DFT results

[PET-OMat-S (machine-learned potential)] RhCu2Al6 in C2/m, -2% uniaxial strain along [100]: volume per atom = 16.4 Å3/atom